Computed values

| crystal | space group | case | method | remark | result | measured |
|---|---|---|---|---|---|---|
| ZrPbO4 | I-4m2 | - | PBEsol | - | E_f -2.1 eV per atom | - |
| AgAuSn8 | C222 | (100) biaxial strain, ε∥ = +2%, ε⊥ = 0 | r2SCAN | - | lowest ω_opt(Γ) (< 0 if imaginary) 27.36 cm⁻¹ | - |
| TaNbAs2O10 | Amm2 | - | HISS | - | theoretical Eg 5.9 eV | - |
| HgLi2S3SeSi | Cm | - | SevenNet-0 (machine-learned potential) | - | VRH shear modulus G 14.12 GPa; VRH Young's modulus 36.76 GPa; Poisson's ratio (Voigt–Reuss–Hill average) 0.302; polycrystalline P-wave velocity 3.563 km/s; shear sound speed (polycrystalline) 1.899 km/s; θD from elastic constants 224.9 K | - |
| ClISb2Se2 | C2/m | - | LDA | - | E_f -0.6 eV per atom | - |
| In3Rh2 | P-3m1 | P = 16 GPa | r2SCAN+rVV10 | - | atomic volume 17 Å³ per atom | - |
| MgLa2N2 | I4/mmm | - | PBEsol | - | density of states within about 0.2 eV of the Fermi energy 0.379 states/eV per atom; VRH shear modulus G 56.82 GPa; VRH Young's modulus 141.6 GPa; stiffness matrix element C11 166.9 GPa; stiffness matrix element C12 73.09 GPa; stiffness matrix element C13 57.45 GPa | - |
| AlBeInS3Se | P1 | - | r2SCAN+rVV10 | - | me* 0.27 m_0 | - |
| AsFe4P | Imma | - | PBEsol+SOC | not the ground state | net magnetization 1.0 μ_B/atom | - |
| Ba2N2H | C2/c | - | r2SCAN | - | lowest ω_opt(Γ) (< 0 if imaginary) 64.48 cm⁻¹ | - |
| Cu2Ga2SSe3 | C2 | P = 4 GPa | HISS | without LO-TO splitting | highest Γ-point phonon frequency 377 cm⁻¹ | - |
| AuCuGeMnSe4 | I-4 | - | vdW-DF2 | - | net magnetization 0.5 μ_B/atom | - |
| Br2Cl2Li2Mg | Cmmm | - | PBEsol | - | shear sound speed (polycrystalline) 2.115 km/s; θD from elastic constants 254.5 K | - |
| HgPtS2 | P3m1 | - | r2SCAN | - | me* 0.35 m_0 | - |
| Ga5PSb4 | I-4 | - | B3PW91 | - | theoretical Eg 1.3 eV | - |
| Mg3Sc4Cu | P4/mmm | - | HSE06 | - | E_f -0.1 eV per atom | - |
| AlCsSe3 | Cc | - | B3LYP | - | B0 10 GPa | - |
| AlN (aluminum nitride) | Fm-3m | - | AFQMC | - | cohesive energy (E_coh) 5.657 eV per atom | AlN (wurtzite, P63mc): cohesive energy = 5.8 eV per atom |
| Se2SnTa | P-6m2 | - | PET-MAD-S 1.6 (machine-learned potential) | - | B0 56 GPa | - |
| Rh2CuAl4 | P4/mmm | - | r2SCAN | - | atomic volume 15 Å³ per atom | - |
| Ca2AgCuP2 | P-6m2 | - | PET-MAD-S 1.6 (machine-learned potential) | - | B0 70 GPa | - |
| TiB | I41/amd | - | r2SCAN | - | E_f -0.9 eV per atom | TiB (Pnma): formation enthalpy = -160.25 kJ/mol (298 K) |
| ErSi2 | P6/mmm | - | PBEsol+U | not the ground state; doubtful: the run may have ended in a false, metastable or unconverged electronic or spin state | density of states within about 0.2 eV of the Fermi energy 0.644 states/eV per atom; average vF 2.910 10⁵ m/s; spin polarisation in the vicinity of the Fermi level -38.07 %; maximum spin magnetic moment on a single atom 2.187 Bohr magnetons | - |
| Ca2CdO6Se | R-3 | - | PBEsol | - | static dielectric constant κ 19 | - |